Task: estimate the TPSSh result for tetragonal PbTiO3 in P4mm (+2% biaxial strain in the (110) plane, other dimensions held).
Answer: calculated band gap 2.67 eV